compound	space group	theory	formation energy per atom [eV per atom]
hexagonal LiMn6Si6	#191	r2SCAN	-0.25
CaNb4O11	P6322	r2SCAN	-3.02
monoclinic SrSnAs2	#15	r2SCAN+rVV10	-0.73
orthorhombic Cu2Pt2Ru3IrO16	#44	r2SCAN	-0.87
MgBe3Se4	Amm2	r2SCAN+rVV10	-0.98
rhombohedral NaLiSiB3	#166	r2SCAN+rVV10	-0.13
tetragonal CsHgBr2Cl	#123	r2SCAN+rVV10	-1.27
orthorhombic Y3Ni2Si3	#63	r2SCAN	-0.85
monoclinic Pb15PtZr4Ti12O48	#8	r2SCANh	-2.55
tetragonal SrRu2Si2	#139	r2SCAN	-0.74
Mn5FeN2	Cmmm	r2SCAN	-0.33
tetragonal BaAc2Te4	#122	r2SCAN+rVV10	-2.01
HfMo2O8	P-3m1	r2SCAN+rVV10	-2.55
RaBi2Te4	Pnma	r2SCAN+rVV10	-0.77
trigonal Ta9Sn2C6	#162	r2SCAN	-0.42
orthorhombic UHf3C4	#47	r2SCAN	-0.86
monoclinic Rb7Ce4GdS12	#10	r2SCANh	-2.00
triclinic CaMo3Se4	#2	r2SCAN	-0.97
monoclinic RbTi3N4	#11	r2SCAN	-1.50
hexagonal Zr4SiB2N2	#187	r2SCAN	-1.30
trigonal Nd28C2O41	#143	r2SCAN	-3.44
monoclinic NiAuPb3	#11	r2SCAN	0.01
tetragonal Pd2AlO6	#136	r2SCAN	-1.16
trigonal Bi4GeTe4	#164	r2SCAN+D4	-0.15